Calculations on the strontium palladium phosphide SrPd<sub>2</sub>P<sub>4</sub> (space group I4/mmm, tetragonal) with MACE-MPA-0 (machine-learned potential) yield a bulk modulus K of 78 GPa.
Calculations on Sr4Ga2SiGeN2 (space group Pm) with PET-OMat-S (machine-learned potential) yield a bulk modulus K of 49 GPa.
With PET-OMat-S (machine-learned potential), we obtain for intermetallic Mg<sub>7</sub>InSn<sub>2</sub> (space group I4/mmm, tetragonal) a bulk modulus K of 40 GPa.
With EAM (force field), we obtain for intermetallic CoPt<sub>2</sub>Ni<sub>3</sub> (space group P3m1, trigonal) a bulk modulus K of 188 GPa.
Calculations on ordered Zr<sub>0.5</sub>Ti<sub>0.5</sub>Pd (space group P4/mmm, tetragonal) with PBEsol yield a bulk modulus K of 157 GPa.
With PBEsol, we obtain for TlMnAsI<sub>6</sub> (space group P312, trigonal) a bulk modulus K of 17 GPa.
With rVV10, we obtain for Te<sub>2</sub>As<sub>2</sub>S (space group P-1, triclinic) a bulk modulus K of 22 GPa.
Calculations on ordered MgPbTe0.5S0.5Se (space group P-1, triclinic) with SevenNet-l3i5 (machine-learned potential) yield a bulk modulus K of 45 GPa.
Calculations on Te2As2Se (space group R-3m) with rVV10 yield a bulk modulus K of 39 GPa.
Calculations on the lead manganese oxide PbMn<sub>2</sub>O<sub>6</sub> (space group P-31m, trigonal) with PBEsol (remark: not the ground state) yield a bulk modulus K of 102 GPa.
With SevenNet-0 (machine-learned potential), we obtain for Zr3GeO (space group Cmcm) a bulk modulus K of 157 GPa.
With PET-OMAD-S (machine-learned potential), we obtain for the calcium aluminum germanide CaAl<sub>3</sub>Ge (space group P1, triclinic) a bulk modulus K of 58 GPa.